First-principles data

Crystal  Symmetry  Case  Functional  Remark  Result
amorphous ZrO2 on amorphous Al2O3  -  O atom (bonded to 3 Zr at 2.00 to 2.14 Å; 2.8 Å from the defect's centre; 4.2 Å into the amorphous ZrO2 from the interface) at an O vacancy (charge 0; 5.6 Å into the amorphous ZrO2 from the interface) in a stack  r2SCAN ΔSCF on HSE06 geometries  atoms' shifts narrowly missed their lab check; one small model of the interface  E_B − ⟨E_B⟩ for O 1s (average taken inside the amorphous ZrO₂ without the defect) -0.37 eV
β-silicon nitride  -  Mg-for-Si substitution complexed with a Si-on-N antisite, charge +3, on the N site with 3 Si at 1.73 to 1.74 Å  DFT-r2SCAN  the vacancy's electrons may be shared out unevenly  N Bader charge (one atom, 4.5 Å from the defect center) -2.34 e
zinc-blende gallium(III) arsenide  -  As-on-Ga antisite complexed with a Ga-on-As antisite, charge +1, spin 1/2, about Cs symmetry, nucleus: Ga with 4 As at 2.45 to 2.47 Å, 6.17 Å from the atom with the most spin, mean of 2 alike  DFT-HSE06  probably depends on the cell's size; sensitive to the k-mesh; the isotropic part lacks core polarization  gallium-69 contact hyperfine constant 13.9 MHz; dipolar hyperfine coupling T(⁶⁹Ga) (A∥ = A_iso + 2T) 6.67 MHz
Ag interstitial in a-W₅₀Si₂₀N₃₀  -  relaxed from the largest voids, mean over sites  DFT-r2SCAN  a learned potential made the glass  Bader charge of Ag at the transition state of the easiest hop -0.19 e; volume of the Bader basin of Ag at the easiest hop's saddle 16.9 Å^3; m_Ag at the transition state (TS) of the lowest-barrier hop 0 μ_B; nearest-neighbor distance of Ag at the saddle point of the lowest-barrier hop 2.32 Å
B₂H₆/hydroxylated β-Ga₂O₃(010) with terminal and bridging OH coverages of 5.8 and 5.8 nm⁻² respectively  -  coverage 0.73 per nm², intact  HSE06-D3//r2SCAN+rVV10  not checked against measurements  electronic adsorption energy ΔE_ads, exothermic negative -0.40 eV
Si–Si bond oxidation by ClO⁻ in water at a Si(OH)₂-Si edge site of the H-capped Si10 cage cluster modeling Si(100)  -  3 further explicit waters, etchant at 1 mol/L, one-step oxidation  B3LYP-D4/C-PCM  this method missed its lab check; only the oxidant's O transfer was searched, and its Cl transfer may be much faster  Gibbs free energy increase at 25 °C between the two points that define the ωB97M-V barrier 45.6 kJ mol⁻¹
the reaction CH3CH2I* → CH3CHI* + H* on Mo(110) precovered with 10.7 CO per nm²  -  1.12 nm² cell  RPBE//rev-vdW-DF2  -  apparent activation energy relative to the gas-phase reactant 3.49 eV
rutile stannic oxide  -  vanadium-for-Sn substitution, net spin 1 μB at charge 0 and 2 μB at charge -1  DFT-HSE06  -  configuration coordinate displacement ΔQ for the 0/-1 transition 1.04 amu^½ Å; largest single-atom relaxation between charge states 0 and -1 0.08 Å
indium gallium zinc oxide (ZnInGaO₄)  R3m  Ge-for-Zn substitution, ordered model, charge +2, no free-carrier scattering, 1e20 defects/cm³  PBEsol (partly with r2SCAN force constants) + T-matrix and Boltzmann transport  the same calculation in r2SCAN missed its lab check on dopants that give free carriers; the defect's scattering is probably a little low; the real, disordered material conducts heat much less well  average rate of phonon scattering by defects at 1 THz 0.46 ns⁻¹; average rate of phonon scattering by defects at 1.5 THz 3.8 ns⁻¹
t-Hf₀.₅Zr₀.₅O₂:Tb (P42/nmc) with 6.25% Tb on the cation sublattice and 1.56% charge-compensating V_O on the O sublattice  -  stress-free, one quasi-random Hf15Zr15Tb2O63 cell  DFT-r2SCAN  the same calculation in r2SCAN+rVV10 missed its lab check  energy referenced to the polar Pca21 structure 24.2 meV per formula unit
gaseous GeMeI  -  name: iodo(methyl)germanium  binary-encounter-Bethe (BEB) theory on G0W0 levels//ωB97X-D3(BJ)  not checked against measurements  electron energy E_max at peak ionization cross section 55 eV
reaction HfCpNCl* + H* → HfCpN* + HCl* on Hf/N-terminated HfN(100)  -  -  RPBE//rev-vdW-DF2  only an estimate, as no saddle converged; a reactant or product has no intact minimum  activation barrier with respect to the separately adsorbed reactants 3.60 eV
a shorted capacitor of wurtzite Al0.67Sc0.33N (0001) between Co(0001) electrodes  -  8 cation planes thick, ordered alloy with zigzag chains of the rarer cation, hcp Co strained to fit the film, abrupt single-domain model, planes counted from the interface that the polarization points away from  r2SCAN+rVV10  not checked against measurements; an electrode reconstructed  average Bader charge of the cations in cation plane 1 2.21 e; average Bader charge of the cations in cation plane 2 2.23 e; average Bader charge of the cations in cation plane 3 2.23 e; average Bader charge of the cations in cation plane 4 2.23 e; average Bader charge of the cations in cation plane 5 2.23 e; average Bader charge of the cations in cation plane 6 2.23 e
single Al atom adsorbed at the B step edge (triangular microfacet) of Pd(111)  -  -  transition-state theory on r2SCAN+rVV10 with PBEsol's prefactor  this method missed its lab check on barriers; the adatom is metastable, as it's lower once it enters or rearranges the surface; the slab's magnetism may be an artefact  hop-over (roll-over) step-descent rate per path at 25 °C 140 s⁻¹; hop-over (roll-over) step-descent rate per path at 100 °C 18000 s⁻¹; hop-over (roll-over) step-descent rate per path at 250 °C 4.6e+06 s⁻¹; hop-over (roll-over) step-descent rate per path at 400 °C 1e+08 s⁻¹
O interstitial close to the Ge(001)/Al₂O₃ interface  -  0.5 Å into the Ge from interface 2, the lower (001) face of Ge against Al2O3, bonded to 3 Ge at charge 0, bonded to 1 Al + 2 Ge at charge -2  DFT-HSE06  one site in one model; the defect moves or rebonds away from this site; this method missed its lab check  isotropic 73Ge hyperfine splitting constant of the atom bearing the most spin density, in the -1 charge state -161.4 MHz
P2O5-SiO2 glass with an atomic ratio Si:P of 8:1 (model composition Si₃₂P₄O₇₄)  -  reaction P-O + HBr → P-Br + H-O of one molecule with one P-O bond, at one 1.6 Å bond picked for a low transition state, with the attacked P bonded to 4 O, and the leaving O to 2 P at an angle of 133° to the bond  PBE0-D3(BJ) on r2SCAN+rVV10 geometries  the glass is a bond-switching model; the highest of 2 saddles; a higher saddle may lie on the way  theoretical zone-centre energy gap of the cell at the reaction's saddle point 6.44 eV
C_i near the interface of nitrided SiO₂ with polar-face 4H-SiC  -  1.2 Å into the amorphous SiO2 from interface 1, the Si face, (0001), of 4H-SiC against nitrided SiO2, bonded to 1 C + 1 H at charge +2, bonded to 1 C + 1 H + 2 Si at charge -2  DFT-HSE06  one site in one model; the defect moves or rebonds away from this site  net spin magnetic moment in charge state 0 0.00 μ_B; closest-neighbor bond length of the C atom, to H, charge state 0 1.088 Å; net atomic charge on the C atom from IAO population analysis, charge state 0 -0.36 e
reaction Ru(acac)2(CO)2* + H* → Ru(acac)(CO)2* + Hacac* on Ru(0001) precovered with 7.5 H per nm²  -  1.59 nm² cell, Hacac: acetylacetone (enol), acac: acetylacetonate  harmonic transition-state theory on RPBE//rev-vdW-DF2  only an estimate, as no saddle converged; may be too fast, as any rise to the separated fragments isn't counted  log10 of the forward rate coefficient in s⁻¹ per surface site at 200 °C, for unit coverages of the reactants -1.6; log10 of the forward rate coefficient in s⁻¹ per surface site at 300 °C, for unit coverages of the reactants 1.4; log10 of the forward rate coefficient in s⁻¹ per surface site at 400 °C, for unit coverages of the reactants 3.6
beryllium-doped wurtzite Zn₀.₆₇Mg₀.₃₃O (4.17% of cation sites)  -  stress-free, one quasi-random Zn30Mg16Be2O48 cell, uniform polarization reversal through the layered hexagonal structure  r2SCAN+rVV10  this method missed its lab check; real films switch at far lower fields  forward intrinsic coercive field (maximum-slope estimate from the switching path) 13.4 MV/cm; intrinsic E_c from the steepest slope of the path (backward) 13.0 MV/cm
N at the Σ9 (114)[11̄0] symmetric tilt grain boundary in bcc W  -  interstitial, 4.69 solute atoms per nm²  r2SCAN + Landauer transport  this method missed its lab check on pure metals' clean boundaries; the solute changed the boundary's structure; the functionals differ widely on the added resistance; may not be converged  added area-specific resistance vs. the undoped boundary 0.33 fΩ m²; specific resistance 1.65 fΩ m²; average reflection probability R 59.0 %; area-normalized Landauer conductance 0.3566 ×10¹⁵ S/m²
2H-WSe₂ (P63/mmc) substitutionally doped with chlorine to 5.0×10²⁰ cm⁻³ (1.56% of the selenium sites)  -  bulk layered crystal, periodic array of neutral dopants, at the undoped r2SCAN+rVV10 lattice, no spin-orbit coupling  r2SCAN on r2SCAN+rVV10 geometries  the same calculation in HSE06 missed its lab check  optical mass m_opt of the unperturbed host bands filled to the same electron concentration 0.563 m_e; unscreened Drude plasma frequency of the pure host with equivalent rigid-band electron doping 1.11 eV
Au interstitial in a-Al₂O₃  -  charge -1, Fermi level at mid-gap, mean over cells' lowest sites  HSE06 on r2SCAN geometries  not checked against measurements; a learned potential made the glass  solution energy relative to a free gold atom 0.38 eV
reaction iPr-dad* + O* → CH3CH(CH3)NCHCHNC(CH3)CH3* + OH* on Ni(111)  -  iPr-dad: 1,4-diisopropyl-1,4-diazabutadiene  RPBE//rev-vdW-DF2  not checked against measurements  reaction energy E_rxn, non-interacting separate adsorbates -0.01 eV
W_1 on Os(0001)  -  -  r2SCAN+rVV10  -  nearest-neighbor Os distance at the lowest-energy site 2.39 Å; z_ad − z_top(clean) at the lowest-energy site 1.79 Å; Bader charge in the ground-state adsorption site 0.55 e; adatom spin moment magnitude (Hirshfeld) at the preferred adsorption site 0.00 μ_B; hcp-site energy referenced to the fcc site -0.466 eV